With HSE06+D3, we obtain for a nanosheet of Ga$_2$SSe (space group Pmn2$_1$) (1-layer-thick film) a calculated minimum direct band gap of 3.151 eV.